The (Ti_Hf–Hᵢ) defect complex in ferroelectric orthorhombic HfO₂ (charge +2, spin 1/2, about C1 symmetry, nucleus: O with 1 Ti at 2.07 Å, 2 Hf at 2.16 to 2.31 Å and 1 O at 2.23 Å, with the most spin) was studied in HSE06 (remark: the electron may be partly the host's own), where its ¹⁷O A-tensor eigenvalue of smallest magnitude equals 21.4 MHz, its principal component of A(¹⁷O) with the second-largest magnitude equals 23.2 MHz, its largest-magnitude principal value of the ¹⁷O hyperfine tensor equals -229 MHz and its core correction A1c to the ¹⁷O Fermi-contact hyperfine coupling equals 72.9 MHz.

Os on Al's site in alpha-Al2O3 (R-3c) (charge +3, spin 1, about C1 symmetry, nucleus: O with 1 Os at 1.83 Å and 3 Al at 1.93 to 2.17 Å, 1.83 Å from the atom with the most spin) was studied in HSE06, where its ¹⁷O A-tensor eigenvalue of smallest magnitude equals 5.01 MHz, its principal component of A(¹⁷O) with the second-largest magnitude equals 7.92 MHz, its largest-magnitude principal value of the ¹⁷O hyperfine tensor equals -20.6 MHz and its core correction A1c to the ¹⁷O Fermi-contact hyperfine coupling equals 5.48 MHz.